{"compound": "gas-phase dissociation SiMe3(CH2tBu) → SiMe3 + CH2tBu", "method": "B2GP-PLYP-D3(BJ)//ωB97X-D3(BJ)", "remark": "not checked against measurements", "bond dissociation energy at 0 K [eV]": 3.69}
{"compound": "a-In–Ga–Zn–O with cation ratio In:Ga:Zn = 3:2:1", "system": "O atom (bonded to 2 In and 2 Zn; 3.37 Å from the defect) at an O vacancy holding one H (charge +1; as H on metal; the missing O was bonded to 2 In, 1 Ga and 1 Zn; nearest metals Ga at 1.9 Å, Zn at 2.5 Å, In at 2.7 Å, In at 3.1 Å and In at 3.6 Å)", "method": "r²SCAN", "remark": "such values missed their lab check; a learned potential made the glass", "¹⁷O quadrupolar coupling constant C_Q [MHz]": 1.95, "EFG asymmetry parameter η": 0.36}
{"compound": "an isolated pair of neutral N and V atoms", "system": "lowest electronic state found, relative to the separate atoms", "method": "scalar-relativistic Hartree-Fock", "remark": "not checked against measurements", "potential energy of interaction with the atoms 0.1 Å apart [eV]": 11630.8, "potential energy of interaction with the atoms 0.125 Å apart [eV]": 8139.5, "potential energy of interaction with the atoms 0.15 Å apart [eV]": 5967.7, "potential energy of interaction with the atoms 0.2 Å apart [eV]": 3462.5, "potential energy of interaction with the atoms 0.25 Å apart [eV]": 2152.3, "potential energy of interaction with the atoms 0.3 Å apart [eV]": 1420.4}
{"compound": "Li2PdGa", "space_group": "No. 216", "system": "after r2SCAN structural relaxation", "method": "PBEsol + Boltzmann transport with a constant mean free path", "remark": "the same calculation in r2SCAN missed its lab check; the mean Hall coefficient's sign depends on the scattering that is assumed", "normal Hall coefficient at 295 K (low field, negative for n-type conduction) [×10⁻¹⁰ m³/C]": -0.075}
{"compound": "surface reaction AlI3(ads) + NiCl2(ads) → AlClI3(ads) + NiCl(ads) on Al/Ni-terminated NiAl(110)", "method": "RPBE//rev-vdW-DF2", "remark": "close to its periodic image, so may depend on the cell's size; only an estimate, as no saddle converged; further bonds break past the saddle", "energy barrier measured from the isolated adsorbed reactants [eV]": 0.83}
{"compound": "Zn-doped polar orthorhombic Hf0.5Zr0.5O2 (Pca2₁) with Zn on 3.12% of cation sites and charge-compensating vacancies on 1.56% of O sites", "system": "Zr16Hf15ZnO63 SQS (one configuration), (001) film, in-plane strain +2% biaxial, single domain, long axis labelled 1, polarization axis labelled 3 with its sense taken from the fluorite parent", "method": "r²SCAN", "remark": "not checked against measurements", "elastic tensor component C11 [GPa]": 209, "elastic tensor component C22 [GPa]": 354, "elastic tensor component C33 [GPa]": 353, "elastic tensor component C23 [GPa]": 107, "elastic tensor component C13 [GPa]": 59, "elastic tensor component C12 [GPa]": 58}
{"compound": "antipolar orthorhombic (Pbca) ZrO2 with Y on 12.5% of the cation sites and compensating vacancies on 3.12% of the O sites, with the dopants filling adjacent cation planes in turn, normal to the polar phase's c axis", "system": "no external stress, supercell composition Zr28Y4O62", "method": "r²SCAN", "remark": "not checked against measurements; the polar phase is strongly distorted", "energy relative to the polar orthorhombic Pca2_1 phase [meV per formula unit]": -1.4}
{"compound": "gaseous Zn(iPr)2⁻", "system": "doublet, anion of: diisopropylzinc", "method": "ωB97X-D3(BJ)", "remark": "the ion is at best metastable", "ZPVE [eV]": 4.988}
{"compound": "unsupported 3-cation-layer HfO2 (101) slab cleaved from the centrosymmetric orthorhombic Pbcn phase", "system": "orientation given in the axes of a 4.9 × 5.7 × 5.2 Å cell, both faces clean", "method": "HSE06 on r²SCAN+rVV10 geometries", "remark": "not checked against measurements; the film left that phase as it relaxed, and what it became depends on the search; the k-mesh can miss a band edge", "average ionization potential of the two surfaces [eV]": 7.79, "electron affinity averaged over both surfaces [eV]": 2.25, "calculated VBM–CBM gap (counting any surface states) [eV]": 5.5}
{"compound": "free-standing (001) nanosheet of β-Ga2O3 (C2/m) containing 6 layers of cations", "system": "clean surfaces, biaxial strain ε = -2%, indices of the 12.2 × 3.0 × 5.8 Å bulk cell", "method": "r²SCAN+rVV10", "remark": "this method missed its lab check", "percentage change from bulk in the separation of cation layers 1 and 2 (labelled from the surface inwards, mean of upper and lower faces) [%]": 4.9, "percentage change from bulk in the separation of cation layers 2 and 3 (labelled from the surface inwards, mean of upper and lower faces) [%]": -0.6, "percentage change from bulk in the separation of cation layers 3 and 4 (labelled from the surface inwards, mean of upper and lower faces) [%]": 0.6}
{"compound": "2H-WS2", "space_group": "No. 194", "system": "N on the S site adjacent to Cl on the S site, 2H polytype, at the measured lattice, charge 0, atom: N with 3 W at 2.00 to 2.01 Å, part of the defect", "method": "PBEsol ΔSCF on r²SCAN geometries", "remark": "such values missed their lab check", "N 1s binding energy minus that of nitrogen substituting for sulfur in charge state -1 [eV]": 0.68}
{"compound": "HfNiGe", "space_group": "No. 62", "system": "structure optimized with r2SCAN, axes chosen so that c > a > b", "method": "HSE", "remark": "its Fermi surface is small, so slight doping could change this greatly", "ballistic conductance per unit area across the (111) plane [×10¹⁵ S/m²]": 0.0559}
{"compound": "hydrogen-free silicon oxycarbide glass with 9 atomic percent carbon (simulated as Si42C10O64)", "system": "one CO2 molecule, at one cell's bottleneck, in a ring of 10 Si, 1 C and 9 O atoms, centred 2.43 Å from the nearest atom of the undisturbed glass, closest contact C to O 2.52 Å, at the transition state", "method": "r²SCAN+rVV10", "remark": "the glass is a bond-switching model; for the intact gas, which may also react with the glass", "rigid-host harmonic frequency ω of guest mode 7 (in descending order of frequency) [cm^-1]": 140, "rigid-host harmonic frequency ω of guest mode 8 (in descending order of frequency) [cm^-1]": 60}
{"compound": "Σ25 (534)[11-2] symmetric tilt grain boundary in rock-salt TiN", "method": "GGA-PBEsol", "remark": "not checked against measurements", "grain boundary energy [J/m^2]": 2.563}
{"compound": "reaction Ru(acac)(CO)* → Ru(acac)* + CO* on Ru/Si-terminated CsCl-type RuSi(110)", "system": "acac: acetylacetonate", "method": "r²SCAN+rVV10//rev-vdW-DF2", "remark": "the same calculation in rev-vdW-DF2 missed its lab check", "activation energy (E_a) relative to the adsorbed reactant state [eV]": 1.03}
{"compound": "Si", "space_group": "Fd-3m", "system": "cleavage on the (211) plane, a cut that shares one atomic plane's atoms between the two sides", "method": "r²SCAN", "remark": "this cut was chosen for its relaxed work, and a flat one may break fewer bonds", "decohesion stress at 0.15 Å opening without atomic relaxation [GPa]": 12.8, "decohesion stress at 0.3 Å opening without atomic relaxation [GPa]": 20.1, "decohesion stress at 0.45 Å opening without atomic relaxation [GPa]": 23.9, "decohesion stress at 0.6 Å opening without atomic relaxation [GPa]": 25.4, "decohesion stress at 0.69 Å opening without atomic relaxation [GPa]": 25.6, "decohesion stress at 0.8 Å opening without atomic relaxation [GPa]": 25.4}
{"compound": "(0001) surface of β-Si3N4 terminated by NH2 (6.0 nm⁻²) and NH (6.0 nm⁻²)", "system": "etch step (*N)2(*NH)SiH + H2O(g) → (*N)2SiH(OH)···*NH2 (H2O adding across the Si-N back bond (to *NH)), cell area 1.50 nm²", "method": "r²SCAN+rVV10", "remark": "this method missed its lab check on barriers", "forward barrier from the adsorbed state [eV]": 1.55, "barrier height relative to the separated reactants [eV]": 1.09, "reverse activation energy [eV]": 0.66}
{"compound": "the gas-phase dissociative ionization e⁻ + MoH2Cl3 → MoHCl3 + H⁺ + 2 e⁻", "method": "PBE0-D3(BJ)//ωB97X-D3(BJ)", "remark": "not checked against measurements", "E_th (thermochemical, 0 K) [eV]": 15.47}
{"compound": "CHCHCHCHCHO(ads) on Ir(111)", "method": "rev-vdW-DF2", "remark": "some starts fell apart, so it may be short-lived", "net charge of the adsorbed species by Bader analysis [e]": -0.60, "ΔΦ_ads at an area of 1.03 nm² per adsorbate [eV]": -0.85, "top harmonic vibrational frequency of the adsorbed species [cm^-1]": 3061}
{"compound": "wurtzite-structure AlN containing 8.33 at.% magnesium and 8.33 at.% zirconium relative to total cations", "system": "(0001) monodomain film, in-plane biaxial strain -1%, a single quasi-random Al40Mg4Zr4N48 configuration", "method": "GGA-PBEsol", "remark": "the same calculation in r2SCAN+rVV10 missed its lab check", "out-of-plane d33,f of a substrate-clamped film [pm/V]": 5.83}
{"compound": "amorphous SiC:H with a hydrogen content of 42 at.% (simulation cell Si40C44H60)", "system": "reaction Si-Si + HCl → Si-Cl + H-Si of one molecule with one Si-Si bond, at one 2.28 Å bond picked for a low transition state, with the attacked Si bonded to 2 C and 2 Si, and the leaving Si to 3 C and 1 Si at angles of 103°, 112° and 117° to the bond, in the product", "method": "r²SCAN+rVV10", "remark": "the glass is a bond-switching model; other bonds change too", "QTAIM charge of the attacked Si center [e]": 1.91, "leaving Si Bader charge [e]": 2.70, "net Bader charge on the reacting molecule's Cl [e]": -0.72, "Bader effective charge of the H atom that undergoes transfer [e]": -0.79}
{"compound": "a-AuAl", "system": "structure obtained by quenching the liquid", "method": "LDA on PBEsol geometries", "remark": "a learned potential made the glass", "Fermi-level density of states [states/(eV atom)]": 0.29, "energy above the P21/m crystal [eV/atom]": 0.118}
{"compound": "a-In–Ga–Zn–O with cation ratio In:Ga:Zn = 10:1:1", "system": "O atom (bonded to 2 In and 2 Ga; 3.06 Å from the defect) at interstitial H (charge -1; as a hydroxyl; nearest metals In at 2.6 Å, Ga at 2.6 Å, Ga at 2.8 Å, In at 2.8 Å and In at 3.1 Å)", "method": "r²SCAN", "remark": "such values missed their lab check; a learned potential made the glass; it may ionize in a larger cell; metals trap two of the electrons, and in HSE06 such forms are almost never as stable as charge +1; includes a lasting rearrangement of the glass", "¹⁷O quadrupolar coupling constant C_Q [MHz]": -2.18, "EFG asymmetry parameter η": 0.42}
{"compound": "a-In–Ga–Zn–O with cation ratio In:Ga:Zn = 1:3:2", "system": "Ga atom (bonded to 4 O; 2.77 Å from the defect) at an O vacancy (charge +2; the missing O was bonded to 1 In, 1 Ga and 1 Zn; nearest metals Zn at 1.7 Å, Ga at 2.0 Å, In at 2.3 Å, Ga at 2.6 Å and Ga at 2.8 Å)", "method": "HSE06 on r²SCAN geometries", "remark": "such values missed their lab check; a learned potential made the glass", "C_Q(⁷¹Ga) [MHz]": -18.6}
{"compound": "gas-phase reaction NHCHCHNH → NHCHCN + H2", "method": "optB88-vdW//PBE0-D3(BJ)", "remark": "not checked against measurements", "ΔH_rxn at 298 K [kJ mol⁻¹]": 63.5}
{"compound": "clean W(110) surface", "system": "(cyclopentadienyl)trimethoxohafnium adsorbed on a full inhibitor layer of (dimethylamino)trimethylsilane (bound by SiMe3(NMe2) → SiC5H14N* + ½ H2; 2.0 per nm²), A = 1.48 nm², P = 10 Pa", "method": "transition-state theory on optB88-vdW//r²SCAN+rVV10", "remark": "not checked against measurements; with estimated vibrations", "log10(equilibrium coverage) of the molecularly adsorbed species at 250 °C, as a fraction of sites and with reactions neglected": -6.5}
{"compound": "w-GaN:Fe with Fe at 8.33% of cation sites", "system": "no applied stress, one SQS realization with cell contents Ga44Fe4N48, uniformly poled (one domain)", "method": "GGA-PBEsol", "remark": "not checked against measurements; the gap is narrow, which makes responses unsure", "elastic tensor component C11 [GPa]": 331, "elastic tensor component C12 [GPa]": 130, "elastic tensor component C13 [GPa]": 99, "elastic tensor component C33 [GPa]": 366, "elastic tensor component C44 [GPa]": 86}
{"compound": "bare Au(111) surface", "system": "ordered monolayer of the carboxylic acid C19H38O2 (R-COOH → RCOO* + ½ H2, R = octadecyl)", "method": "rev-vdW-DF2", "remark": "not checked against measurements; without the herringbone reconstruction; a small difference, which magnifies errors", "energy change per molecule added on taking the packing density from 3.92 to 4.58 per nm² (negative if energy is released) [eV]": -1.3, "energy change per molecule added on taking the packing density from 4.58 to 5.49 per nm² (negative if energy is released) [eV]": -1.5}
{"compound": "clean Ru(0001) surface", "system": "reaction Hf(NMe2)4 → Hf(NMe2)3* + NMe2* (Hf(NMe2)4 = tetrakis(dimethylamido)hafnium) at a full inhibitor layer of butylphosphonic acid (bound by BuPO3H2 → PC4H10O3* + ½ H2; 5.7 per nm²), A = 1.57 nm², P = 10 Pa", "method": "transition-state theory on rev-vdW-DF2//r²SCAN+rVV10", "remark": "not checked against measurements; a structure isn't fully relaxed; a surface atom is drawn up, over an unknown barrier; from a constrained structure, not a true saddle; the final products' energy is unknown; the reference layer relaxed to a lower form; with estimated vibrations", "lg(r_net / s⁻¹) per site, competing pathways excluded, T = 150 °C": -73.9, "lg(r_net / s⁻¹) per site, competing pathways excluded, T = 250 °C": -61.1, "lg(r_net / s⁻¹) per site, competing pathways excluded, T = 350 °C": -52.3}
{"compound": "interstitial H near the interface of pseudomorphic Al0.25Ga0.75N on GaN(0001)", "system": "5.3 Å into the GaN from interface 1, the Ga face, (0001), of GaN against Al0.25Ga0.75N, bonded to 1 N at charge +1, bonded to 3 Ga at charge -1", "method": "r²SCAN", "remark": "one site in one model; the same calculation in HSE06 missed its lab check", "thermodynamic charge-state transition energy (+1/-1) from the valence band top of GaN [eV]": 2.26}
{"compound": "amorphous HfO2 film on amorphous InGaZnO4", "system": "O atom (bonded to 1 Zn at 1.93 Å, 1 In at 2.08 Å and 1 Hf at 2.13 Å; 1.5 Å into the amorphous InGaZnO4 from the interface) in a stack", "method": "HSE", "remark": "one small model of the interface", "ground-state IAO charge of O [e]": -0.98}
{"compound": "the first intermediate in the aqueous cleavage of the Si-O bond of SiH-O at a corner of the cage Si4O6, whose other corners bear H (a cluster model of hydrogen silsesquioxane) by water (helped by H3PO4)", "system": "3 further explicit waters, etchant at 1 mol/L, associative path; at this point: adduct", "method": "B3LYP-D4/C-PCM", "silicon–oxygen separation along the bond to the leaving group [angstrom]": 1.709}